Calculated properties

- low-density non-crystalline InGaZnO4 (mass density 5.53 g/cm³), Zn atom (neighbours O at 1.89, 1.93, 1.94 and 2.19 Å; nearest metal Ga at 2.77 Å; 2.83 Å from the defect) at an O vacancy (charge +2; the missing O was bonded to 1 In, 2 Ga and 1 Zn; nearest metals Ga at 2.1 Å, Ga at 2.2 Å, In at 2.5 Å, Zn at 2.8 Å and Ga at 3.7 Å): r2SCAN ΔSCF (remark: not checked against measurements; a learned potential made the glass; without the cell's charged background, about 0.2 eV higher per unit of positive charge) ΔE_B(Zn 2p) with respect to the pristine-film Zn average 0.61 eV